Calculated properties

## LuTeF (#2), same cell size and shape as InTeF
DD-RSH-CAM results
calculated band gap: 3.13 eV

## table salt (#160)
HSE06 results
calculated band gap: 6.23 eV
experiment: NaCl (phase not stated): band gap = 8.5 eV (approximate, exciton absorption not clearly separated, optical absorption)